DFT results

Sr2Pd4P3 (I-4m2)
functional: r2SCAN meta-GGA
colour CIELAB (L*): 71
colour CIELAB (a*): 5
colour CIELAB (b*): 7
colour CIELAB (C*): 9

Ba<sub>3</sub>Pt<sub>2</sub>Zn<sub>4</sub> (C2/m, monoclinic)
functional: r2SCAN meta-GGA
colour CIELAB (L*): 77
colour CIELAB (a*): 0.00
colour CIELAB (b*): 10
colour CIELAB (C*): 10

Rh<sub>5</sub>Ir<sub>2</sub>Pt (I4/mmm, tetragonal)
functional: r2SCAN meta-GGA
colour CIELAB (L*): 92
colour CIELAB (a*): -1
colour CIELAB (b*): 3
colour CIELAB (C*): 3

Rh<sub>3</sub>PdSi<sub>2</sub> (Pmc2<sub>1</sub>, orthorhombic)
functional: r2SCAN meta-GGA
colour CIELAB (L*): 78
colour CIELAB (a*): -2
colour CIELAB (b*): 5
colour CIELAB (C*): 6

CaYZnIn (P4mm)
functional: r2SCAN meta-GGA
colour CIELAB (L*): 79
colour CIELAB (a*): 0.00
colour CIELAB (b*): -4
colour CIELAB (C*): 4

Zr<sub>4</sub>RhPd (Cmmm, orthorhombic)
functional: r2SCAN meta-GGA
colour CIELAB (L*): 82
colour CIELAB (a*): 0.00
colour CIELAB (b*): 4
colour CIELAB (C*): 4

Ca<sub>2</sub>IrAu<sub>3</sub>Ga<sub>4</sub> (P-4m2, tetragonal)
functional: r2SCAN meta-GGA
colour CIELAB (L*): 84
colour CIELAB (a*): -2
colour CIELAB (b*): 9
colour CIELAB (C*): 9

NiAsTe (P2<sub>1</sub>/c, monoclinic)
functional: r2SCAN meta-GGA
colour CIELAB (L*): 79
colour CIELAB (a*): 0.00
colour CIELAB (b*): -1
colour CIELAB (C*): 1

SrMg3Ag9 (C2/m)
functional: r2SCAN meta-GGA
colour CIELAB (L*): 94
colour CIELAB (a*): 0.00
colour CIELAB (b*): 2
colour CIELAB (C*): 2

Ba2CaSn6 (P-3m1)
functional: r2SCAN meta-GGA
colour CIELAB (L*): 81
colour CIELAB (a*): -1
colour CIELAB (b*): -1
colour CIELAB (C*): 2

Ca2Ni7P4 (Pmn21)
functional: r2SCAN meta-GGA
colour CIELAB (L*): 76
colour CIELAB (a*): 0.00
colour CIELAB (b*): 11
colour CIELAB (C*): 11

ScMgRh<sub>4</sub> (F-43m, cubic)
functional: r2SCAN meta-GGA
colour CIELAB (L*): 87
colour CIELAB (a*): -1
colour CIELAB (b*): 4
colour CIELAB (C*): 4

CaMgPd4Sn2 (R-3m)
functional: r2SCAN meta-GGA
colour CIELAB (L*): 75
colour CIELAB (a*): 4
colour CIELAB (b*): 11
colour CIELAB (C*): 12

HfAgAu<sub>2</sub> (Pmmn, orthorhombic)
functional: r2SCAN meta-GGA
colour CIELAB (L*): 77
colour CIELAB (a*): 4
colour CIELAB (b*): 3
colour CIELAB (C*): 5

PdPtTe<sub>3</sub> (R-3m, rhombohedral)
functional: r2SCAN+rVV10
colour CIELAB (L*): 86
colour CIELAB (a*): -2
colour CIELAB (b*): 7
colour CIELAB (C*): 7

ErPtSi (Pnma, orthorhombic)
functional: r2SCAN meta-GGA
colour CIELAB (L*): 72
colour CIELAB (a*): -1
colour CIELAB (b*): 5
colour CIELAB (C*): 5

Fe<sub>3</sub>Ni<sub>2</sub>Pd (Cmmm, orthorhombic)
functional: r2SCAN meta-GGA
colour CIELAB (L*): 83
colour CIELAB (a*): 0.00
colour CIELAB (b*): 5
colour CIELAB (C*): 5

TiNb<sub>12</sub>In<sub>3</sub> (Pmmm, orthorhombic)
functional: r2SCAN meta-GGA
colour CIELAB (L*): 81
colour CIELAB (a*): 0.00
colour CIELAB (b*): 3
colour CIELAB (C*): 3

CaZn6Ge2 (P4/mmm)
functional: r2SCAN meta-GGA
colour CIELAB (L*): 82
colour CIELAB (a*): 2
colour CIELAB (b*): -6
colour CIELAB (C*): 6

LaLuNi<sub>2</sub>Al<sub>4</sub> (Amm2, orthorhombic)
functional: r2SCAN meta-GGA
colour CIELAB (L*): 79
colour CIELAB (a*): -1
colour CIELAB (b*): 4
colour CIELAB (C*): 4

Hf<sub>3</sub>Zn (Pm-3m, cubic)
functional: r2SCAN meta-GGA
colour CIELAB (L*): 83
colour CIELAB (a*): -1
colour CIELAB (b*): 7
colour CIELAB (C*): 7

Hf<sub>2</sub>Co (Fd-3m, cubic)
functional: r2SCAN meta-GGA
colour CIELAB (L*): 79
colour CIELAB (a*): 1
colour CIELAB (b*): 0.00
colour CIELAB (C*): 1

Ti<sub>3</sub>FeCo<sub>2</sub> (P4/mmm, tetragonal)
functional: r2SCAN meta-GGA
colour CIELAB (L*): 77
colour CIELAB (a*): 2
colour CIELAB (b*): -1
colour CIELAB (C*): 2

MgZnGa<sub>3</sub> (P2<sub>1</sub>/m, monoclinic)
functional: r2SCAN meta-GGA
colour CIELAB (L*): 92
colour CIELAB (a*): 0.00
colour CIELAB (b*): 0.00
colour CIELAB (C*): 0.00

Sc<sub>6</sub>SbSe<sub>2</sub>S<sub>3</sub> (C2/m, monoclinic)
functional: r2SCAN meta-GGA
colour CIELAB (L*): 65
colour CIELAB (a*): 5
colour CIELAB (b*): 10
colour CIELAB (C*): 12

SrRhGa (Pnma)
functional: r2SCAN meta-GGA
colour CIELAB (L*): 78
colour CIELAB (a*): 0.00
colour CIELAB (b*): 5
colour CIELAB (C*): 5

CaSc<sub>3</sub>Pd<sub>4</sub> (R-3m, rhombohedral)
functional: r2SCAN meta-GGA
colour CIELAB (L*): 75
colour CIELAB (a*): 4
colour CIELAB (b*): 12
colour CIELAB (C*): 13

YAu3Zn2 (P63/mmc)
functional: r2SCAN meta-GGA
colour CIELAB (L*): 86
colour CIELAB (a*): -2
colour CIELAB (b*): 14
colour CIELAB (C*): 14

La<sub>2</sub>RhSe (Cmcm, orthorhombic)
functional: r2SCAN+rVV10
colour CIELAB (L*): 71
colour CIELAB (a*): 1
colour CIELAB (b*): 4
colour CIELAB (C*): 4

MgGa<sub>12</sub>Al<sub>6</sub> (R-3, rhombohedral)
functional: r2SCAN meta-GGA
colour CIELAB (L*): 97
colour CIELAB (a*): 0.00
colour CIELAB (b*): 0.00
colour CIELAB (C*): 0.00

Zn<sub>6</sub>InGa<sub>2</sub> (P4/mmm, tetragonal)
functional: r2SCAN meta-GGA
colour CIELAB (L*): 92
colour CIELAB (a*): 1
colour CIELAB (b*): 1
colour CIELAB (C*): 1

Cu<sub>6</sub>MgO<sub>8</sub> (Fm-3m, cubic)
functional: r2SCAN meta-GGA
colour CIELAB (L*): 59
colour CIELAB (a*): 1
colour CIELAB (b*): 2
colour CIELAB (C*): 2